Ca(SCN)₂ (calcium thiocyanate) in C2/m
functional: HSE06, on the structure from r²SCAN, of the electrons alone, at long wavelengths
birefringence in HSE06: 0.521
refractive index in HSE06: 1.818

Ca₈Pd₇ in Pm3̄m
functional: r²SCAN, for the best-conducting or the mean polarisation
remark: above a zero of ε1 at 3.60 eV that is too damped to count
energy of the lowest plasmon for the best-conducting or the mean polarisation: 9.66 eV

SrHfS₃ (strontium hafnium sulfide) in Pnma
functional: r²SCAN+rVV10
lowest optical vibration at Γ: 43 cm⁻¹
highest vibration at Γ, with the longitudinal shift: 370 cm⁻¹

KTlO in R3m
functional: r²SCAN+rVV10
net magnetic moment: 0.00 μB/atom

β-tetraphosphorus pentasulfide
functional: HSE
calculated least direct gap: 3.17 eV

Sn(OH)₂ in C2/c
functional: r²SCAN+rVV10
highest vibration at Γ, without the longitudinal shift: 3618 cm⁻¹
strongest Raman line between 120 and 400 cm⁻¹: 155 cm⁻¹
scattering efficiency of the strongest Raman line between 120 and 400 cm⁻¹: 738.3 10⁻⁹ per cm and steradian
scattering efficiency of all the Raman lines between 120 and 400 cm⁻¹, longitudinal ones aside: 1865.9 10⁻⁹ per cm and steradian
share of the strongest Raman line between 120 and 400 cm⁻¹ in the spectrum's area: 26 %

Ti₂Mo₃Ge₃ in Fmm2
functional: r²SCAN+rVV10
highest plasma frequency of any direction: 2.59 eV

FePd₃H in Pm3̄m
functional: r²SCAN
formation energy: -0.13 eV/atom

Rb₂Tl₂V₂O₇ in P3̄m1
functional: r²SCAN
net magnetic moment: 0.00 μB/atom

chalcopyrite AgFeSe2 in I-42d, transition: Néel
functional: r²SCAN linear response
mean-field Néel temperature by linear response: 1165 K
Curie-Weiss temperature by linear response: -1162 K
magnon bandwidth by linear response: 148 meV
magnon speed by linear response: 61.9 km/s

CsRh2P2 in I4/mmm
functional: r²SCAN+rVV10
density: 6.09 g/cm³
energy above competing phases: -110 meV/atom
cohesive energy: 4.77 eV/atom
states at Fermi level: 0.26 per eV per atom

NaAlTe₂ in I4/mcm
functional: DD-r²SCANH with spin-orbit coupling
excess of the least direct gap over the band gap by DD-r2SCANH: 0.11 eV

LaBiSe in P4/nmm
functional: rev-vdW-DF2
volume: 29.3 Å³/atom

Ru₂GaAl₂ in I4mm
functional: r²SCAN
resistivity at 300 K of a square wire 8 nm wide in r2SCAN: 18.2 μΩ cm

WH (tungsten monohydride) in P6₃/mmc
functional: anisotropic Eliashberg theory in PBEsol
superconducting temperature by anisotropic Eliashberg theory: 0.6 K

Sr₂AsCl in I4₁/amd
functional: G0W0 with spin-orbit coupling
calculated band gap: 2.46 eV